First-principles data

formula; space group; case; theory; Einstein frequency along the stiffest axis (all other atoms fixed) [cm^-1]; Einstein wavenumber along the intermediate principal axis (all other atoms fixed) [cm^-1]; lowest principal Einstein frequency of the atom with the rest of the lattice held fixed [cm^-1]
low quartz (SiO2); -; P-on-Si substitution adjacent to a C-on-Si substitution, charge +1, C1 symmetry, atom: the defect's P, with 4 O as neighbours; r²SCAN; 886; 683; 676
4H-SiC; P63mc; O on C's site next to O on C's site, 4H polytype, charge +2, C1 symmetry, atom: the defect's O with the longer distance to its nearest Si, with 3 Si as neighbours; r²SCAN; 496; 488; 399